Relaxed structures from a DFT study of Ni on Ga's site at the perfect screw dislocation in GaP (F-43m)

They can include metastable forms and reference structures, such as a clean host or a free molecule. Learned potentials proposed many of the starting structures, and made any amorphous part.

The defect in the dipole's cell (Ga287NiP288, charge -2, net moment 1 μB), relaxed in r2SCAN:
576
Lattice="20.4179 -18.8984 1.9269 19.8643 18.8984 -1.9277 0 0 15.4207" pbc="T T T"
Ga 28.948 9.832 -0.933
P 13.311 8.99 -0.718
P 26.707 9.094 -0.726
Ga 13.306 6.634 -0.647
Ga 15.536 9.795 -0.573
Ga 24.451 13.034 -0.572
P 17.798 5.888 -0.483
P 24.487 5.939 -0.541
Ga 20.022 6.695 -0.467
P 20.01 9.056 -0.508
Ga 22.236 9.863 -0.546
P 15.534 12.151 -0.54
P 22.225 12.226 -0.488
Ga 17.752 12.962 -0.454
Ga 17.828 3.53 -0.342
P 17.732 15.316 -0.312
Ga 19.938 16.137 -0.283
Ga 39.133 0.377 0.026
P 19.869 18.492 -0.028
Ga 5.559 0.461 0.099
Ga 28.911 0.482 0.19
P 24.709 -3.513 0.368
Ga 13.576 -2.842 0.37
Ga 26.94 -2.692 0.445
P 5.472 2.809 0.372
Ga 34.49 3.415 0.451
P 32.317 2.502 0.627
Ga 7.696 3.561 0.609
Ga 11.349 -6.055 0.746
P 11.394 -3.734 0.664
P 7.699 5.932 0.71
P 29.231 -6.658 0.802
Ga 30.09 6.676 0.875
P 9.94 9.048 0.944
P 30.082 9.047 0.949
Ga 9.931 6.683 1.025
P 9.089 -6.702 1.075
Ga 31.45 -5.857 1.142
P 31.44 -3.473 1.22
Ga 27.847 3.658 1.244
P 27.831 5.997 1.17
Ga 12.18 9.802 1.16
Ga 25.594 9.88 1.24
P 12.237 2.682 1.295
P 14.439 5.86 1.324
P 25.592 12.25 1.31
Ga 16.666 6.659 1.422
Ga 23.372 6.723 1.394
P 16.659 9.018 1.371
P 23.363 9.087 1.366
Ga 18.883 9.825 1.42
Ga 14.405 12.961 1.366
P 4.555 -3.499 1.521
Ga 6.765 -2.662 1.454
Ga 33.672 -2.7 1.498
P 10.302 -0.55 1.504
P 25.633 2.796 1.521
Ga 14.453 3.498 1.469
P 21.145 5.917 1.468
P 18.872 12.184 1.468
Ga 21.092 12.995 1.465
P 18.951 2.741 1.621
Ga 21.169 3.555 1.605
P 21.06 15.352 1.617
P 33.504 -0.357 1.696
Ga 12.44 0.357 1.846
Ga 25.606 0.423 1.824
P 16.823 -0.434 1.948
P 23.415 -0.379 1.909
Ga 35.732 0.336 1.945
Ga 2.191 0.42 1.929
Ga 19.031 0.387 1.896
P 6.684 -0.322 2.006
P 19.213 -16.162 2.211
Ga 21.422 -15.342 2.222
P 21.339 -3.547 2.199
Ga 16.887 -2.792 2.189
Ga 23.558 -2.725 2.233
P 14.673 -3.605 2.316
P 35.722 2.699 2.306
Ga 4.353 3.587 2.312
P 21.41 -12.98 2.355
Ga 16.912 -12.269 2.404
Ga 23.63 -12.172 2.425
Ga 19.148 -9.084 2.4
P 19.145 -6.719 2.35
Ga 14.682 -5.966 2.447
Ga 21.368 -5.906 2.352
P 14.693 -13.086 2.507
P 16.925 -9.896 2.451
P 23.635 -9.808 2.451
P 25.869 -6.634 2.504
P 28.137 -3.473 2.51
Ga 10.196 -2.8 2.501
Ga 25.861 -8.995 2.578
P 8.822 2.889 2.622
Ga 31.251 3.492 2.577
Ga 12.457 -9.114 2.66
P 12.46 -6.754 2.672
Ga 28.111 -5.843 2.673
P 31.214 5.871 2.746
Ga 28.914 0.564 2.799
Ga 8.742 0.567 2.896
Ga 28.953 9.851 2.924
P 11.078 5.877 3.02
P 32.603 -6.742 3.065
Ga 7.965 -5.864 3.062
P 28.985 2.885 3.123
Ga 11.075 3.505 3.118
Ga 26.719 6.733 3.143
P 13.299 9.023 3.139
P 26.713 9.098 3.142
P 7.987 -3.484 3.221
Ga 30.362 -2.773 3.216
Ga 13.307 6.658 3.21
P 24.488 5.946 3.316
P 20.009 9.048 3.346
Ga 15.531 9.807 3.279
Ga 22.234 9.856 3.309
P 15.522 12.166 3.308
Ga 24.45 13.025 3.277
P 34.811 -3.582 3.407
Ga 24.511 3.583 3.435
P 17.792 5.876 3.372
Ga 20.017 6.687 3.387
P 22.226 12.218 3.365
Ga 17.745 12.967 3.402
Ga 3.406 -2.724 3.507
P 15.589 2.703 3.455
Ga 17.814 3.515 3.514
P 17.72 15.324 3.545
Ga 37.022 -2.785 3.557
P 22.291 2.776 3.551
Ga 19.929 16.143 3.577
P 26.847 -0.316 3.738
P 3.264 -0.377 3.837
P 20.15 -0.406 3.845
P 36.973 -0.432 3.802
Ga 32.632 0.345 3.822
Ga 15.631 0.357 3.817
Ga 22.345 0.42 3.815
P 19.85 18.497 3.846
P 13.383 -0.457 3.919
Ga 5.443 0.429 3.921
Ga 39.166 0.384 3.854
P 22.559 -16.123 4.125
P 18.01 -3.581 4.129
Ga 20.224 -2.762 4.099
Ga 18.065 -15.388 4.168
P 24.702 -3.495 4.22
Ga 13.525 -2.809 4.224
P 30.471 -0.539 4.212
P 5.483 2.8 4.229
P 18.06 -13.021 4.308
Ga 20.279 -12.21 4.29
P 20.28 -9.845 4.329
P 22.502 -6.672 4.303
Ga 18.03 -5.942 4.272
Ga 26.921 -2.653 4.281
Ga 34.582 3.481 4.287
P 24.756 -12.952 4.358
Ga 15.81 -9.113 4.394
Ga 22.505 -9.035 4.363
P 15.811 -6.75 4.359
Ga 24.73 -5.857 4.388
P 32.368 2.674 4.448
Ga 13.581 -12.275 4.469
Ga 26.98 -12.161 4.526
P 13.59 -9.912 4.54
P 26.984 -9.804 4.529
P 11.278 -3.508 4.5
Ga 7.685 3.676 4.505
Ga 11.3 -5.906 4.595
P 7.682 6.007 4.579
Ga 29.222 -9.048 4.747
P 29.233 -6.692 4.663
Ga 30.079 6.67 4.722
P 30.078 9.041 4.801
P 9.941 9.053 4.804
P 9.081 -6.675 4.937
Ga 9.935 6.692 4.88
Ga 31.497 -6.036 4.992
P 27.844 5.925 5.035
Ga 12.179 9.8 5.05
P 31.542 -3.723 5.065
Ga 27.858 3.546 5.121
Ga 25.583 9.886 5.094
P 12.223 2.634 5.179
P 14.432 5.842 5.176
Ga 23.366 6.719 5.25
P 16.657 9.013 5.218
P 23.358 9.083 5.223
P 25.577 12.246 5.169
Ga 14.408 12.936 5.238
Ga 6.785 -2.698 5.282
Ga 14.446 3.473 5.332
P 21.14 5.917 5.323
Ga 16.661 6.651 5.275
Ga 18.883 9.823 5.272
P 18.876 12.183 5.317
Ga 21.098 12.997 5.316
P 4.563 -3.514 5.369
Ga 33.727 -2.829 5.361
P 25.623 2.806 5.374
Ga 8.714 0.525 5.515
P 18.949 2.741 5.472
Ga 21.167 3.557 5.456
P 21.072 15.358 5.464
Ga 25.715 0.455 5.639
P 33.777 -0.477 5.683
P 16.819 -0.441 5.745
Ga 19.017 0.385 5.721
P 6.577 -0.371 5.795
P 23.49 -0.364 5.758
Ga 2.188 0.42 5.818
Ga 35.93 0.354 5.789
Ga 12.351 0.321 5.915
Ga 16.878 -2.796 6.029
P 19.221 -16.159 6.057
Ga 21.43 -15.345 6.072
P 14.666 -3.612 6.14
P 21.349 -3.538 6.061
Ga 23.568 -2.713 6.096
P 21.414 -12.982 6.208
P 19.151 -6.711 6.21
Ga 21.375 -5.899 6.21
P 35.752 2.7 6.151
Ga 4.351 3.587 6.153
Ga 16.932 -12.248 6.259
Ga 23.634 -12.173 6.28
P 16.933 -9.881 6.311
P 23.631 -9.813 6.305
Ga 19.156 -9.074 6.258
Ga 14.68 -5.974 6.287
P 28.094 -3.507 6.338
P 14.711 -13.046 6.365
Ga 25.86 -9.017 6.428
P 25.856 -6.656 6.354
P 8.817 2.765 6.413
Ga 12.452 -9.118 6.481
P 12.452 -6.754 6.468
Ga 28.09 -5.867 6.52
P 30.437 -0.561 6.523
Ga 31.198 3.485 6.494
Ga 10.196 -2.893 6.57
P 31.205 5.864 6.593
Ga 28.947 9.836 6.78
Ga 7.946 -5.875 6.931
Ga 30.349 -2.882 6.873
P 10.289 -0.567 6.91
Ga 11.036 3.504 6.949
P 11.064 5.869 6.871
P 32.596 -6.745 6.985
P 28.966 2.766 7.036
Ga 26.71 6.74 6.971
P 13.31 8.986 6.993
P 26.706 9.097 6.985
P 7.948 -3.511 7.109
Ga 13.305 6.63 7.063
Ga 15.537 9.788 7.134
Ga 24.452 13.033 7.139
P 17.797 5.888 7.228
P 24.486 5.942 7.169
Ga 20.021 6.695 7.244
P 20.01 9.056 7.202
Ga 22.236 9.863 7.165
P 15.535 12.142 7.164
P 22.226 12.225 7.223
P 34.81 -3.61 7.306
P 15.614 2.71 7.316
Ga 24.508 3.578 7.304
Ga 17.753 12.957 7.255
Ga 37.018 -2.794 7.425
Ga 3.42 -2.716 7.355
P 22.284 2.776 7.402
Ga 17.827 3.53 7.369
P 17.734 15.313 7.397
Ga 19.94 16.136 7.426
Ga 32.501 0.305 7.538
Ga 22.336 0.418 7.641
P 3.347 -0.367 7.7
P 20.123 -0.402 7.688
P 26.722 -0.372 7.653
P 36.957 -0.443 7.719
Ga 15.791 0.367 7.668
Ga 39.148 0.381 7.739
P 19.865 18.489 7.69
P 13.639 -0.484 7.757
Ga 5.56 0.461 7.812
Ga 28.868 0.523 7.934
P 22.555 -16.12 7.986
Ga 18.092 -15.378 8.022
P 17.994 -3.575 7.982
Ga 20.21 -2.758 7.95
Ga 20.287 -12.209 8.144
Ga 18.02 -5.937 8.127
P 24.706 -3.512 8.079
Ga 13.576 -2.842 8.08
P 5.471 2.808 8.085
Ga 34.581 3.454 8.134
P 18.069 -13.017 8.162
P 24.758 -12.95 8.217
P 20.283 -9.846 8.184
Ga 22.506 -9.038 8.219
P 15.797 -6.742 8.216
P 22.501 -6.678 8.16
Ga 24.729 -5.87 8.244
Ga 26.937 -2.697 8.17
Ga 13.575 -12.263 8.328
Ga 15.801 -9.108 8.252
P 32.362 2.623 8.285
Ga 7.695 3.56 8.32
Ga 26.977 -12.142 8.411
P 13.57 -9.888 8.394
P 26.984 -9.788 8.398
P 11.394 -3.733 8.375
P 7.698 5.93 8.422
P 29.223 -6.672 8.516
Ga 11.349 -6.054 8.458
Ga 29.227 -9.037 8.607
Ga 30.087 6.672 8.586
Ga 9.93 6.679 8.737
P 9.937 9.042 8.657
P 30.083 9.043 8.66
P 9.089 -6.699 8.788
Ga 31.444 -5.89 8.858
P 31.42 -3.505 8.945
Ga 27.845 3.665 8.949
P 27.828 6 8.878
Ga 12.178 9.794 8.873
P 12.236 2.682 9.006
P 14.438 5.86 9.036
Ga 25.593 9.88 8.952
P 25.591 12.25 9.021
Ga 16.666 6.659 9.133
Ga 23.371 6.723 9.105
P 16.657 9.018 9.082
P 23.362 9.087 9.077
Ga 18.882 9.825 9.13
Ga 14.408 12.933 9.076
P 4.556 -3.5 9.232
Ga 33.671 -2.806 9.225
Ga 6.766 -2.662 9.165
P 10.302 -0.55 9.215
P 25.633 2.796 9.227
Ga 14.453 3.498 9.18
P 21.144 5.917 9.179
P 18.871 12.183 9.179
Ga 21.091 12.994 9.175
P 18.95 2.741 9.332
Ga 21.169 3.555 9.315
P 21.059 15.352 9.327
P 33.514 -0.468 9.545
Ga 25.597 0.422 9.532
P 23.41 -0.38 9.616
Ga 35.754 0.342 9.649
Ga 2.188 0.419 9.642
Ga 12.44 0.357 9.557
Ga 19.031 0.387 9.608
P 16.823 -0.434 9.659
P 6.686 -0.322 9.718
P 19.218 -16.16 9.921
Ga 21.429 -15.341 9.934
P 21.337 -3.547 9.909
Ga 16.887 -2.792 9.9
Ga 23.555 -2.727 9.946
P 14.673 -3.605 10.027
P 35.716 2.694 10.02
Ga 4.351 3.586 10.025
P 21.411 -12.979 10.066
Ga 16.928 -12.26 10.113
Ga 23.631 -12.172 10.136
Ga 19.152 -9.082 10.111
P 19.146 -6.718 10.061
Ga 21.368 -5.906 10.063
P 14.704 -13.066 10.21
P 16.928 -9.891 10.162
P 23.634 -9.809 10.162
P 25.865 -6.637 10.215
Ga 14.682 -5.967 10.158
P 28.132 -3.479 10.222
Ga 10.196 -2.8 10.213
Ga 25.859 -8.997 10.289
P 8.822 2.889 10.334
Ga 12.457 -9.116 10.371
P 12.46 -6.755 10.383
Ga 28.107 -5.847 10.387
Ga 31.234 3.471 10.365
P 31.221 5.853 10.447
Ga 28.91 0.554 10.539
Ga 8.742 0.567 10.608
Ga 28.954 9.847 10.636
P 11.078 5.876 10.732
P 32.599 -6.753 10.783
Ga 7.965 -5.863 10.774
P 28.968 2.877 10.832
Ga 11.075 3.505 10.83
P 7.987 -3.484 10.933
Ga 30.351 -2.766 10.949
Ga 13.307 6.658 10.922
Ga 26.718 6.731 10.858
P 13.298 9.023 10.852
P 26.713 9.096 10.853
P 24.488 5.945 11.026
Ga 15.53 9.806 10.992
Ga 22.233 9.856 11.02
P 15.521 12.162 11.026
Ga 24.449 13.025 10.988
P 34.817 -3.621 11.125
Ga 24.513 3.582 11.147
P 17.791 5.877 11.083
Ga 20.016 6.688 11.098
P 20.007 9.049 11.057
P 22.224 12.218 11.076
Ga 17.742 12.969 11.112
Ga 3.405 -2.724 11.217
P 15.589 2.703 11.166
Ga 17.814 3.516 11.225
Ga 37.018 -2.793 11.262
P 22.292 2.775 11.26
P 17.714 15.325 11.256
Ga 19.923 16.142 11.287
P 26.833 -0.322 11.44
P 3.264 -0.378 11.549
P 36.939 -0.443 11.523
Ga 15.631 0.357 11.529
Ga 22.347 0.419 11.527
P 13.383 -0.458 11.63
P 20.151 -0.407 11.556
Ga 5.442 0.429 11.632
Ga 39.14 0.377 11.566
P 19.841 18.496 11.553
Ga 32.586 0.301 11.674
P 22.556 -16.124 11.84
P 18.009 -3.583 11.84
Ga 20.223 -2.762 11.811
Ga 18.07 -15.394 11.882
P 24.701 -3.496 11.93
Ga 13.525 -2.809 11.935
P 5.483 2.8 11.941
P 18.058 -13.026 12.021
Ga 20.278 -12.213 12.003
P 20.279 -9.848 12.04
P 22.501 -6.673 12.014
Ga 18.029 -5.943 11.984
Ga 26.924 -2.658 12.001
P 30.418 -0.557 11.953
Ga 34.573 3.464 12.025
P 24.754 -12.953 12.07
Ga 15.81 -9.117 12.107
Ga 22.504 -9.037 12.075
P 15.81 -6.753 12.07
Ga 24.729 -5.857 12.1
Ga 13.588 -12.284 12.187
Ga 26.979 -12.162 12.238
P 13.589 -9.919 12.25
P 26.982 -9.805 12.24
P 11.279 -3.509 12.211
P 32.368 2.649 12.198
Ga 7.685 3.677 12.216
Ga 11.3 -5.907 12.307
P 7.682 6.007 12.29
P 29.23 -6.692 12.374
Ga 30.084 6.653 12.444
Ga 29.219 -9.047 12.459
P 30.08 9.029 12.508
P 9.941 9.056 12.514
P 9.081 -6.678 12.648
Ga 9.935 6.695 12.591
Ga 31.491 -6.026 12.706
P 27.845 5.919 12.745
P 31.545 -3.721 12.779
Ga 12.178 9.808 12.762
Ga 25.583 9.885 12.805
P 12.224 2.634 12.89
Ga 27.858 3.541 12.854
P 14.432 5.843 12.887
P 16.656 9.016 12.933
P 23.357 9.082 12.933
P 25.576 12.245 12.879
Ga 6.784 -2.698 12.993
Ga 14.446 3.474 13.043
P 21.14 5.917 13.034
Ga 16.661 6.653 12.987
Ga 23.366 6.718 12.961
Ga 18.882 9.825 12.983
P 18.874 12.186 13.028
Ga 14.405 12.95 12.955
Ga 21.096 12.999 13.026
P 4.562 -3.514 13.08
Ga 33.733 -2.811 13.065
P 25.621 2.802 13.085
Ga 8.714 0.525 13.226
P 18.95 2.74 13.183
Ga 21.168 3.557 13.167
P 21.069 15.359 13.174
Ga 19.018 0.384 13.432
Ga 25.721 0.452 13.356
P 33.691 -0.525 13.531
P 6.577 -0.371 13.505
P 16.82 -0.441 13.455
P 23.494 -0.365 13.469
Ga 35.836 0.31 13.52
Ga 2.18 0.419 13.525
Ga 12.351 0.321 13.625
Ga 16.878 -2.796 13.74
P 19.207 -16.166 13.778
Ga 21.419 -15.35 13.786
P 21.349 -3.54 13.772
Ga 23.569 -2.715 13.807
P 21.409 -12.986 13.92
P 19.15 -6.714 13.921
Ga 21.374 -5.901 13.921
P 14.666 -3.614 13.85
P 35.717 2.67 13.89
Ga 4.349 3.587 13.863
Ga 16.926 -12.255 13.976
Ga 23.63 -12.175 13.991
P 16.931 -9.887 14.023
P 23.631 -9.813 14.016
Ga 19.153 -9.078 13.97
Ga 14.679 -5.976 13.998
P 28.115 -3.485 14.041
P 14.707 -13.058 14.083
Ga 25.86 -9.012 14.139
P 25.862 -6.651 14.063
P 8.818 2.765 14.123
Ga 12.452 -9.123 14.194
P 12.452 -6.758 14.178
Ga 28.096 -5.845 14.228
Ga 10.195 -2.894 14.28
P 30.591 -0.476 14.284
Ga 31.208 3.446 14.288
P 31.203 5.846 14.312
Ga 7.945 -5.876 14.641
Ga 30.376 -2.785 14.572
P 10.289 -0.568 14.62
P 11.065 5.871 14.581
P 32.596 -6.738 14.696
Ga 11.037 3.505 14.659
Ga 26.712 6.735 14.685
P 7.947 -3.511 14.819
P 28.958 2.753 14.761
P 34.804 -3.605 15.023
P 15.615 2.71 15.026
Ga 24.509 3.576 15.018
Ga 37.007 -2.789 15.138
Ga 3.417 -2.716 15.065
P 22.285 2.774 15.113
Ni 32.491 0.319 15.243
P 3.345 -0.366 15.406
P 20.126 -0.403 15.399
P 26.733 -0.37 15.369
P 36.95 -0.444 15.43
Ga 15.791 0.367 15.379
Ga 22.34 0.417 15.353
P 13.64 -0.485 15.467
P 22.552 -16.121 15.696
Ga 18.054 -15.398 15.744
P 17.994 -3.576 15.692
Ga 20.21 -2.758 15.661
Ga 18.019 -5.939 15.838
P 18.059 -13.03 15.877
P 24.758 -12.949 15.927
Ga 20.277 -12.217 15.857
P 20.28 -9.852 15.895
Ga 22.503 -9.041 15.93
P 15.796 -6.744 15.926
P 22.501 -6.68 15.87
Ga 15.799 -9.111 15.964
Ga 24.729 -5.87 15.953
Ga 13.566 -12.271 16.052
Ga 26.978 -12.139 16.121
P 13.569 -9.894 16.106
P 26.987 -9.783 16.108
Ga 29.23 -9.025 16.315
